DFT results

Crystal & Space group & System & Method & Remark & Result \\
\hline
amorphous In-Ga-Zn oxide (In:Ga:Zn = 5:1:3) & - & O atom (of a hydroxyl; neighbours In at 2.09 Å (which has 6 O), In at 2.15 Å (6 O); H at 1.002 Å; 1.0 Å from the defect) at interstitial H (charge +1; as a hydroxyl; nearest metals In at 2.5 Å, In at 2.5 Å, In at 3.0 Å, In at 3.0 Å and In at 3.0 Å) & HSE06 on r²SCAN geometries & such values missed their lab check; a learned potential made the glass & C_Q(¹⁷O) 5.54 MHz; quadrupolar asymmetry parameter η$_Q$ 0.55 \\
amorphous InGaZnO$_4$ surface with OH at an areal density of 6.9 nm⁻² & - & Cl atom (bonded to B; accepting 2 H bonds from O) of intact adsorbed BCl3, coverage 0.86 per nm² & HSE06 ΔSCF on r²SCAN+rVV10 geometries & not checked against measurements; one small patch, and a learned potential made the glass; the surface is metastable, as it has a lower form; a bond of the surface opens & Cl 2p3/2 BE shift (reference: Cl attached to B in BCl$_3$ vapor) -2.75 eV \\
a free-standing (211) film of 5 cation layers cut from antipolar orthorhombic (Pbca) ZrO2 & - & indexed on a 10.1 × 5.3 × 5.1 Å cell, in-plane lattice relaxed, with areas as cut, bare & one-shot HSE06 on r²SCAN+rVV10 orbitals and geometries & not checked against measurements & E$_{surf}$ (mean of both faces) 1.09 J m⁻²; energy measured from that of the bulk P21/c monoclinic structure 364.2 meV per cation; energy of the parent bulk crystal relative to the bulk monoclinic (P21/c) phase 54.5 meV per cation \\
a-In–Ga–Zn–O with cation ratio In:Ga:Zn = 2:1:2 & - & O atom (bonded to 4 In; 3.59 Å from the defect) at interstitial H (charge -1; as a hydroxyl; nearest metals Zn at 2.3 Å, Zn at 2.4 Å, In at 2.5 Å, In at 2.7 Å and In at 3.3 Å) & DFT-r2SCAN & such values missed their lab check; a learned potential made the glass; metals trap two of the electrons, and in HSE06 such forms are almost never as stable as charge +1; includes a lasting rearrangement of the glass & C_Q(¹⁷O) 2.29 MHz; quadrupolar asymmetry parameter η$_Q$ 0.34 \\
amorphous-phase In$_2$O$_3$ & - & O atom (bonded to 3 In; 1.92 Å from the defect) at interstitial H (charge -1; as a hydroxyl; nearest metals In at 2.7 Å, In at 2.8 Å, In at 2.9 Å, In at 3.0 Å and In at 3.1 Å) & DFT-r2SCAN & not checked against measurements; a learned potential made the glass; it may ionize in a larger cell; metals trap two of the electrons, and in HSE06 such forms are almost never as stable as charge +1; without the cell's charged background, about 0.2 eV higher per unit of positive charge; with the core hole its sign may differ & initial-state ΔBE(O 1s) vs. the O mean in the defect-free film -0.24 eV; initial-state O 1s core-level binding energy shift relative to the same atom in the defect-free structure 0.16 eV \\
Si & - & O$_{\mathrm{i}}$-V$_{\mathrm{Si}}$ complex, charge -1, spin 1/2, about C2v symmetry, nucleus: Si with 4 Si at 2.35 to 2.36 Å, 3.94 Å from the atom with the most spin, mean of 4 alike & DD-PBE0 on HSE06 geometries & the isotropic part lacks core polarization & Si-29 contact hyperfine constant -15.6 MHz; silicon-29 dipolar hyperfine coupling constant (A∥ − A$_{iso}$)/2 -2.09 MHz \\
vitreous Ta$_2$O$_5$ & - & one H2 molecule, at one cell's bottleneck, in a ring of 6 Ta and 6 O atoms, centred 1.74 Å from the nearest atom of the undisturbed glass, closest contact H to O 2.11 Å & r²SCAN+rVV10 & not checked against measurements; a learned potential made the glass; bonds of the glass change & gas permeation barrier, taken as the maximum insertion energy along the easiest path through the glass with respect to the free gas 1.39 eV; overall diffusion barrier along the optimal minimum-energy path (MEP) through the glass, referenced to the lowest-energy site 1.57 eV; permeation-barrier zero-point correction ΔE$_{ZPE}$ 0.14 eV \\
Al & #225 & F$_{\mathrm{i}}$ defect, most stable site, F next to 4 Al & DFT-r2SCAN & - & QTAIM atomic charge q(F) -1.10 e; F Bader volume 10.6 Å3 \\
Ge DB backed by three Ge atoms near the Ge(001)/GeO$_2$ interface & - & 1.4 Å into the Ge from interface 2 & DFT-r2SCAN & one site in one model; one charge is only metastable; the same calculation in HSE06 failed its lab check on Si and SiC & +1/0 trap level above the germanium valence band edge -0.46 eV; 0/-1 trap level above the germanium valence band edge -0.07 eV \\
TiSi2 & Fddd & interstitial Si, in an open site, not as a dumbbell, lowest such form found, with a the shortest axis and c the longest & r²SCAN + dilute-defect thermodynamics with r²SCAN vibrations & not checked against measurements & base-10 logarithm of the equilibrium number of defects per lattice site at 400 °C in the stoichiometric compound -16.3; log10 c$_{eq}$ (per lattice site) at 400 °C, Si-rich by 0.2 at.% -10.3; log10 c$_{eq}$ (per lattice site) at 400 °C, Ti-rich by 0.2 at.% -20.9 \\
aluminum nitride AlN & - & N$_{\mathrm{Al}}$ defect, charge -3, spin 1/2, about C1 symmetry, nucleus: N with 4 Al at 1.80 to 2.10 Å, 2.83 Å from the atom with the most spin & DD-PBE0 on HSE06 geometries & - & ¹⁴N isotropic hyperfine coupling constant 4.09 MHz; nitrogen-14 anisotropic hyperfine parameter (A∥ − a)/2 1.04 MHz; quadrupolar coupling constant C$_Q$ for nitrogen-14 -0.60 MHz; Voronoi spin population of the atom 0.018 electrons \\
zinc-blende BP & F-43m & In on B's site, neutral & DFT-r2SCAN & - & off-center displacement of In 0.00 Å \\